Formula & Case & Method & Remark & Most stable charge state over the full EF range of the a-InGaZn4O7 bandgap [e] \\
\hline
In interstitial near the amorphous Al2O3/amorphous InGaZn4O7 interface & 4.7 Å into the amorphous InGaZn4O7 from interface 2, bonded to 5 O at charge +3 & DFT-r2SCAN & one site in one model; shallow levels aren't counted; includes a wider rearrangement of the stack; the defect moves or rebonds away from this site & 3 \\